When CoZnAg2F6 (P21/c) is calculated with r2SCAN+U and HSE06, the static dielectric constant is 8.7.
When TiCrSbO6 (P42nm) is calculated with r2SCAN+U and HSE06, the static dielectric constant is 18.3.
We ran r2SCAN on AgCO2 (P21/c) and found that its static dielectric constant is 7.7.
We ran r2SCAN and r2SCAN+rVV10 on kermesite (Sb2OS2) (P-1) and found that its static dielectric constant is 27.8.